## NbRu₃Ta₂(110) slab (P4/mmm, no. 123), 4.3 Å slab
DFT-PBE results
work function φ: 4.0 eV

## MoTaW(010) slab (Fmm2, no. 42), 9.1 Å slab
DFT-PBE results
work function φ: 4.7 eV

## TaTiO4 (Cmmm), (010) surface, 13.6 Å film
DFT-PBE results
work function φ: 4.3 eV

## BiS₃Sb, neutral Sb on the S site (next to 1 Bi and 2 Sb) in a sheet, 20 atoms per supercell
AM05 results
remark: doubtful
work function φ: 5.9 eV